r2SCAN run on Cu4Si4Sm3 (space group Immm, No. 71) (remark: 4f levels left out) finished: theoretical band gap = 0.0 eV